Simulation summary

| Formula | Symmetry | Case | Theory | Remark | Result |
|---|---|---|---|---|---|
| tetragonal MoCoGa intermetallic | I4mm | neutral Mo(Ga) defect, 27 atoms/cell | DFT-r2SCAN | doubtful | net spin magnetic moment per cell 9.049 μB |
| rhombohedral WRu3Ge4 (tungsten ruthenium germanide) | R3 | neutral Ru(W) defect, 32 atoms/cell | DFT-r2SCAN | - | density of states N(E) averaged over approximately EF ± 0.4 eV 0.570 states/eV per atom |
| tetragonal IrPdZnSn intermetallic | I-4m2 | - | DFT-r2SCAN | - | density of states N(E) averaged over approximately EF ± 0.2 eV 0.315 states/eV per atom; mean magnitude of the group velocity on the Fermi surface 7.679 10⁵ m/s |
| hexagonal Sr3PtGa3Ge2 (strontium platinum gallium germanide) | P-62m | (10-10) slab, t_film = 18.6 Å | DFT-PBEsol | - | mean nearest-neighbour distance 2.834 Å; extent of the slab's atomic coordinates along the surface normal 17.68 Å; shortest interatomic contact 2.688 Å |